Computed values

Formula	Symmetry	Case	Functional	V/N [Å³/atom]
AgPd7	No. 225	-	DFT-HSE06	15.2
ZrAgAl	P-6m2	-	PET-OMAD-S (machine-learned potential)	18.1
Sn6Si3Ge	R3m	at 3 GPa	PET-OMAD-S (machine-learned potential)	27.2
Al2GaNP2	No. 8	-	DFT-PBEsol	16.5
AgAuIn2	No. 107	-	DFT-PBEsol	21.1
Ba4C2CuLiO10	No. 121	[100] axis strained uniaxially by -0.75%	DFT-r2SCAN	14.0
Ge2Si2VW	No. 99	-	DFT-PBEsol	13.8
Cu2GeS2Se2Sr	No. 5	-	DFT-PBEsol	21.5
Cd3HgBe2Te6	P3m1	-	DFT-HSE06	30.9
Ge2HfTa2Zr	No. 107	-	MACE-MPA-0 (machine-learned potential)	18.6
TiVMoCu	F-43m	-	optB88-vdW	14.3
Sr2Br3Cl	P-4m2	-	DFT (LDA)	29.9
Be4O3Te	No. 38	-	TM	10.3
CsFH	No. 12	[100] axis strained uniaxially by +1.5%	vdW-DF3-opt1	21.8
ordered Sr0.5Ca0.5O	No. 141	-	DFT-PBEsol	15.2
W5MoN6	P3m1	-	PET-OMat-S (machine-learned potential)	11.9
Cr7V	No. 139	-	DFT-PBEsol	11.3
F2Lu2OSe	No. 166	-	DFT-PBEsol	14.5
AlIn4P4Sb	No. 44	-	PET-OMAD-S (machine-learned potential)	25.9
Rh7V	No. 225	-	vdW-DF-cx	13.5
CsH2As	C2	-	DFT (LDA)	20.4
O8TiZn6	No. 225	-	DFT-PBEsol	10.3
In6PSb5	No. 21	-	r2SCAN+SOC	33.5
Au3Pd	No. 25	-	PET-OMat-S (machine-learned potential)	17.3
Na2LaYTe4	P2/m	-	DFT-r2SCAN	33.4
MgS2Se2Zn3	No. 160	-	DFT-HSE06	22.3
MnRu2Sb	No. 166	-	N12	14.5
AsNTi3	No. 194	-	SCAN+rVV10	13.7
Ge3O8Ti	No. 12	-	rigid-ion Morse (force field)	9.7
Ga3AlNAs3	Cm	-	GFN1-xTB (tight binding)	20.3
Au4Ge4BiSb3	P3m1	-	BEEF-vdW	23.7
MgOSc2Y	No. 123	-	SCAN	19.5